First-principles data

compound; symmetry; case; functional; remark; result
stibnite Sb2S3; Pnma, no. 62; Ag-on-Sb substitution, on the 4c site with 6 S neighbours at a mean 2.84 Å; r2SCAN+rVV10; "a lower state may be missing; the spin is unsure"; "number of unpaired electrons in the +2 charge state 0.0; number of unpaired electrons in the 0 charge state 0.0; number of unpaired electrons in the -2 charge state 0.0; number of unpaired electrons in the -4 charge state 0.0"
Si2CN4; Aea2; interstitial Ni; r2SCAN; a lower state may be missing; "number of unpaired electrons in the +2 charge state 2; number of unpaired electrons in the +1 charge state 1; number of unpaired electrons in the 0 charge state 0.0; number of unpaired electrons in the -1 charge state 1; number of unpaired electrons in the -2 charge state 0.0; number of unpaired electrons in the -3 charge state 1"
Ga7AlAs8; F-43m, no. 216; Pt-on-Al substitution, an ordered alloy; r2SCAN; the spin is unsure; "number of unpaired electrons in the +1 charge state 0.0; number of unpaired electrons in the 0 charge state 1; number of unpaired electrons in the -1 charge state 2; number of unpaired electrons in the -2 charge state 1; local magnetic moment on the Pt atom in charge state 0, within its PAW sphere 0.29 Bohr magnetons; local magnetic moment on the Pt atom in charge state -1, within its PAW sphere 0.61 Bohr magnetons"
Zn4SeS3; P-43m, no. 215; interstitial Mn atom, an ordered alloy; r2SCAN; a lower state may be missing; "number of unpaired electrons in the +2 charge state 5; number of unpaired electrons in the +1 charge state 4; number of unpaired electrons in the 0 charge state 3; number of unpaired electrons in the -1 charge state 4; local magnetic moment on the Mn atom in charge state +2, within its PAW sphere 4.20 Bohr magnetons; local magnetic moment on the Mn atom in charge state +1, within its PAW sphere 3.75 Bohr magnetons"
α-Ga2O3; R-3c, no. 167; As-on-O substitution; r2SCAN; -; number of unpaired electrons in the +7 charge state 0.0
Dy2O3; Ia-3, no. 206; N-on-O substitution; r2SCAN; 4f moments left out; "number of unpaired electrons in the +4 charge state 1; local magnetic moment on the N atom in charge state +4, within its PAW sphere 0.49 Bohr magnetons"
InAl3As4; P-43m, no. 215; Au-on-Al substitution, an ordered alloy; r2SCAN; the spin is unsure; "number of unpaired electrons in the -1 charge state 1; number of unpaired electrons in the -2 charge state 0.0; local magnetic moment on the Au atom in charge state -1, within its PAW sphere 0.18 Bohr magnetons"
hexagonal CdS; -; interstitial Pt atom; r2SCAN+rVV10; "the spin is unsure; a lower state may be missing"; "number of unpaired electrons in the +2 charge state 0.0; number of unpaired electrons in the +1 charge state 1; number of unpaired electrons in the 0 charge state 0.0; local magnetic moment on the Pt atom in charge state +1, within its PAW sphere 0.42 Bohr magnetons"
rhombohedral YOF; -; N-on-O substitution; r2SCAN; -; "number of unpaired electrons in the +5 charge state 0.0; number of unpaired electrons in the +4 charge state 1; number of unpaired electrons in the +2 charge state 1; number of unpaired electrons in the +1 charge state 0.0; number of unpaired electrons in the 0 charge state 1; number of unpaired electrons in the -1 charge state 0.0"
MgZn3Se4; P-43m, no. 215; Na-on-Zn substitution, an ordered alloy; r2SCAN; -; "number of unpaired electrons in the 0 charge state 1; number of unpaired electrons in the -1 charge state 0.0"
luzonite Ga3AlAs4; P-43m; Si on As's site, an ordered alloy; r2SCAN; -; "number of unpaired electrons in the 0 charge state 1; number of unpaired electrons in the -1 charge state 0.0; local magnetic moment on the Si atom in charge state 0, within its PAW sphere 0.10 Bohr magnetons"
PbZrO3; Pbam; Fe on Pb's site, on the 4g site with 4 O neighbours at a mean 2.50 Å; r2SCAN; -; "number of unpaired electrons in the +3 charge state 3; number of unpaired electrons in the +2 charge state 4; number of unpaired electrons in the +1 charge state 3; number of unpaired electrons in the 0 charge state 4; number of unpaired electrons in the -1 charge state 3; number of unpaired electrons in the -2 charge state 2"